Computed values

Calculations on Cd3MgO4 (Cmmm, #65) with r2SCAN meta-GGA yield a Mg-site Vzz of 0.41 ×10²¹ V/m², a Mg quadrupolar asymmetry parameter ηQ of 0.60, an absolute value of eQV_zz/h at the magnesium nucleus of 1.96 MHz and a max. NQR freq. (Mg) of 0.555 MHz. Calculations on Pt3Pd4P2 (P-1, #2) with r2SCAN meta-GGA yield a P-site Vzz of 0.98 ×10²¹ V/m² and a P quadrupolar asymmetry parameter ηQ of 0.56. Calculations on Ir2RuW (Cmcm, #63) with r2SCAN meta-GGA yield a W-site Vzz of -7.67 ×10²¹ V/m², a W quadrupolar asymmetry parameter ηQ of 0.08, a Ru-site Vzz of -4.48 ×10²¹ V/m², a Ru quadrupolar asymmetry parameter ηQ of 0.21, an absolute value of eQV_zz/h at the ruthenium nucleus of 49.9 MHz and a max. NQR freq. (Ru) of 14.8 MHz. Calculations on C7H10ClN (Pca2_1, #29) with r²SCAN+rVV10 yield a N-site Vzz of 2.28 ×10²¹ V/m², a N quadrupolar asymmetry parameter ηQ of 0.24, an absolute value of eQV_zz/h at the nitrogen nucleus of 1.13 MHz, a max. NQR freq. (N) of 0.912 MHz, a Cl-site Vzz of -4.16 ×10²¹ V/m² and a Cl quadrupolar asymmetry parameter ηQ of 0.21. With r2SCAN meta-GGA, we obtain for HfSrN2 (I-42d, #122) a Sr-site Vzz of 9.25 ×10²¹ V/m², a Sr quadrupolar asymmetry parameter ηQ of 0.00, an absolute value of eQV_zz/h at the strontium nucleus of 68.2 MHz, a max. NQR freq. (Sr) of 11.4 MHz, a Hf-site Vzz of 18.7 ×10²¹ V/m² and a Hf quadrupolar asymmetry parameter ηQ of 0.00. Calculations on MnHfAs2O8 (I-4m2, #119) with r²SCAN+U yield a Mn-site Vzz of 2.96 ×10²¹ V/m², a Mn quadrupolar asymmetry parameter ηQ of 0.00, an absolute value of eQV_zz/h at the manganese nucleus of 23.6 MHz, a max. NQR freq. (Mn) of 7.09 MHz, a Hf-site Vzz of 1.18 ×10²¹ V/m² and a Hf quadrupolar asymmetry parameter ηQ of 0.01. With r2SCAN meta-GGA, we obtain for Sc3TiN4 (Cmmm) a Ti-site Vzz of -0.67 ×10²¹ V/m², a Ti quadrupolar asymmetry parameter ηQ of 0.64, an absolute value of eQV_zz/h at the titanium nucleus of 4.03 MHz and a max. NQR freq. (Ti) of 0.825 MHz. With r²SCAN+U, we obtain for BiMnIrO6 (P42nm) a Bi-site Vzz of 21.7 ×10²¹ V/m², a Bi quadrupolar asymmetry parameter ηQ of 0.50, an absolute value of eQV_zz/h at the bismuth nucleus of 222 MHz, a max. NQR freq. (Bi) of 36.2 MHz, a Mn-site Vzz of -1.44 ×10²¹ V/m² and a Mn quadrupolar asymmetry parameter ηQ of 0.74. Calculations on BaYAuTe3 (P21/m) with r²SCAN+rVV10 yield a Ba-site Vzz of 3.20 ×10²¹ V/m², a Ba quadrupolar asymmetry parameter ηQ of 0.66, an absolute value of eQV_zz/h at the barium nucleus of 18.3 MHz, a max. NQR freq. (Ba) of 9.77 MHz, an Y-site Vzz of -2.15 ×10²¹ V/m² and an Y quadrupolar asymmetry parameter ηQ of 0.51. With r²SCAN+rVV10, we obtain for C5H11GdO8 (P21/m) a Gd-site Vzz of 10.4 ×10²¹ V/m², a Gd quadrupolar asymmetry parameter ηQ of 0.32, an absolute value of eQV_zz/h at the gadolinium nucleus of 320 MHz and a max. NQR freq. (Gd) of 163 MHz. With r2SCAN meta-GGA, we obtain for Tl5IF8 (I-4, #82) an I-site Vzz of -215 ×10²¹ V/m², an I quadrupolar asymmetry parameter ηQ of 0.00, an absolute value of eQV_zz/h at the iodine nucleus of 3575 MHz and a max. NQR freq. (I) of 1073 MHz. Calculations on Cu2YCaGe2 (P-3m1, #164) with r2SCAN meta-GGA yield a Ca-site Vzz of -0.76 ×10²¹ V/m², a Ca quadrupolar asymmetry parameter ηQ of 0.00, an absolute value of eQV_zz/h at the calcium nucleus of 0.753 MHz, a max. NQR freq. (Ca) of 0.161 MHz, an Y-site Vzz of -0.22 ×10²¹ V/m² and an Y quadrupolar asymmetry parameter ηQ of 0.00.